First-principles data

4H-silicon carbide, Hg<sub>Si</sub> defect, 4H polytype, charge 0, spin 1, on the hexagonal site of Si, about Cs symmetry, nucleus: C with 3 Si at 1.84 to 1.86 Å and 1 Hg at 2.19 Å, 3.54 Å from the atom with the most spin, mean of 2 alike by HSE -> carbon-13 contact hyperfine coupling 15.8 MHz, anisotropic ¹³C HFC A<sub>aniso</sub> (A∥ = A<sub>iso</sub> + 2A_aniso) 17.1 MHz, spin density integrated over the atom's Voronoi cell 0.376 electrons, integrated s spin density inside the atomic PAW sphere 0.011 electrons, p-projected spin magnetization within the atom's PAW sphere 0.207 electrons
β-gallium oxide in C2/m, no. 12, Cd<sub>Ga</sub> defect, global-minimum configuration found for each charge state by r²SCAN (remark: the supercell may bias an open shell's anisotropy; not checked against measurements) -> lowest eigenvalue of the elastic dipole tensor in charge state 0 (positive for lattice expansion) 9.5 eV, P<sub>2</sub> (q = 0), elastic dipole tensor eigenvalue with P<sub>1</sub> ≤ P<sub>2</sub> ≤ P<sub>3</sub> (positive for expansion) 11.6 eV, largest principal value of the elastic dipole tensor in charge state 0 (positive for lattice expansion) 11.8 eV